We ran rev-vdW-DF2 on the reaction Al(N(CH3)2)* + H* → Al* + HN(CH3)2* on Al-terminated RuAl(100) and found that its breaking Al-N bond distance at the TS is 3.14 Å, its r(N···H) of the newly forming bond in the transition structure is 1.45 Å, its ν_imag of the transition state (magnitude, slab frozen) is 1305 1/cm, its net QTAIM charge on the adsorbate in the transition state is -0.73 e and its E_ZPE(TS) − E_ZPE(IS) is -0.08 eV.
We ran rev-vdW-DF2 on Al(N(CH3)2)(Me-amd)* → Al(N(CH3)2)* + Me-amd* on the Al/Ni-terminated NiAl(110) surface (Me-amd: N,N'-dimethylacetamidinate) (remark: the saddle has no imaginary mode on a rigid slab; DFT didn't follow the whole path) and found that its breaking Al-N bond distance at the TS is 3.24 Å, its net QTAIM charge on the adsorbate in the transition state is -0.09 e and its E_ZPE(TS) − E_ZPE(IS) is -0.01 eV.
We ran rev-vdW-DF2 on Al(N(CH3)2)2 → Al(N(CH3)2) + N(CH3)2 (all species adsorbed, CoAl(110), Al/Co termination) and found that its breaking Al-N bond distance at the TS is 2.43 Å, its ν_imag of the transition state (magnitude, slab frozen) is 167 1/cm, its net QTAIM charge on the adsorbate in the transition state is 0.28 e and its E_ZPE(TS) − E_ZPE(IS) is -0.05 eV.
We ran rev-vdW-DF2 on Al–N(CH3)2 bond scission in Al(N(CH3)2)2F* yielding Al(N(CH3)2)F* and N(CH3)2* on the Al/Rh-terminated RhAl(110) slab and found that its breaking Al-N bond distance at the TS is 2.86 Å, its ν_imag of the transition state (magnitude, slab frozen) is 149 1/cm, its net QTAIM charge on the adsorbate in the transition state is -0.28 e and its E_ZPE(TS) − E_ZPE(IS) is -0.06 eV.
We ran rev-vdW-DF2 on the reaction Al(N(CH3)2)2(acac)* → Al(N(CH3)2)(acac)* + N(CH3)2* on Al-terminated θ-CuAl2(001) (acac: acetylacetonate) and found that its breaking Al-N bond distance at the TS is 2.81 Å, its ν_imag of the transition state (magnitude, slab frozen) is 70 1/cm, its net QTAIM charge on the adsorbate in the transition state is -1.26 e and its E_ZPE(TS) − E_ZPE(IS) is 0.00 eV.
We ran rev-vdW-DF2 on the reaction Al(N(CH3)2)2(CH3)* → Al(N(CH3)2)(CH3)* + N(CH3)2* on Al-terminated γ-TiAl(110) and found that its breaking Al-N bond distance at the TS is 2.98 Å, its ν_imag of the transition state (magnitude, slab frozen) is 114 1/cm, its net QTAIM charge on the adsorbate in the transition state is -1.26 e and its E_ZPE(TS) − E_ZPE(IS) is -0.05 eV.